{"formula": "ThNi₂Ge₂ (thorium nickel germanide)", "sg": "P4/nmm, tetragonal", "xc": "SevenNet-0 (machine-learned potential)", "formation energy from the elements [eV/atom]": -0.74}